KAuTe (space group Pmma) was studied in DFT (r2SCAN), where its density equals 5.90 g/cm³, its energy above competing phases equals -48 meV/atom and its cohesive energy equals 2.95 eV/atom. Within r²SCAN+rVV10, KH2BrCl2 (space group Imm2) is found to have a density of 2.23 g/cm³, an energy above competing phases of 11 meV/atom and a cohesive energy of 2.70 eV/atom. Within DFT (r2SCAN), Ca2AuAs (space group Fm-3m) is found to have a density of 6.21 g/cm³, an energy above competing phases of 55 meV/atom and a cohesive energy of 3.71 eV/atom. KCo2As2 (space group I4/mmm) was studied in DFT-PBEsol, where its density equals 5.48 g/cm³ and its states at Fermi level equals 0.38 per eV per atom. Within r²SCAN+rVV10, hexagonal Rb3Bi (space group P6_3/mmc) is found to have a density of 3.84 g/cm³, an energy above competing phases of -96 meV/atom and a cohesive energy of 1.74 eV/atom. Measurements on Rb3Bi (cubic) find a density of 4.27 g/cm³ (X-ray density). Within DFT (r2SCAN), Mn2AgHg (space group Fm-3m) is found to have a density of 10.02 g/cm³, a cohesive energy of 2.41 eV/atom and a states at Fermi level of 0.51 per eV per atom. Within DFT (r2SCAN), Li2AgPb (space group Fm-3m) is found to have a density of 7.59 g/cm³, an energy above competing phases of 40 meV/atom, a cohesive energy of 2.47 eV/atom and a states at Fermi level of 0.29 per eV per atom. Li2Mg2Te3 (space group R-3m) was studied in r²SCAN+rVV10, where its density equals 3.70 g/cm³, its energy above competing phases equals 60 meV/atom and its cohesive energy equals 3.09 eV/atom. Cs2Cd3Te4 (space group Ibam) was studied in DFT (r2SCAN), where its density equals 5.21 g/cm³, its energy above competing phases equals -26 meV/atom and its cohesive energy equals 2.41 eV/atom. Measurements on Cs2Cd3Te4 (phase not stated) find a density of 5.54 g/cm³. Within DFT (r2SCAN), NbRhSi (space group Pnma) is found to have a density of 8.47 g/cm³, an energy above competing phases of -150 meV/atom, a cohesive energy of 6.45 eV/atom and a states at Fermi level of 0.19 per eV per atom. Within DFT (r2SCAN), MgMnGe (space group P4/nmm) is found to have a density of 4.79 g/cm³, an energy above competing phases of -36 meV/atom, a cohesive energy of 3.24 eV/atom and a states at Fermi level of 0.29 per eV per atom. Pd4AuTl3Se2 (space group I4/mmm) was studied in r²SCAN+rVV10, where its density equals 11.26 g/cm³, its cohesive energy equals 3.70 eV/atom and its states at Fermi level equals 0.334 per eV per atom. ThCoAl (space group C2/m) was studied in DFT-PBEsol, where its density equals 9.26 g/cm³ and its states at Fermi level equals 0.49 per eV per atom. MgAgAs (space group F-43m) was studied in DFT (r2SCAN), where its density equals 5.70 g/cm³, its cohesive energy equals 2.74 eV/atom and its states at Fermi level equals 0.052 per eV per atom. Hg(IO3)2 (space group P2_1/c) was studied in r²SCAN+D4, where its density equals 6.91 g/cm³ and its energy above competing phases equals 21 meV/atom. Within DFT (r2SCAN), Pd2Bi2Sb (space group R3m) is found to have a density of 10.11 g/cm³, an energy above competing phases of 38 meV/atom, a cohesive energy of 3.32 eV/atom and a states at Fermi level of 0.35 per eV per atom.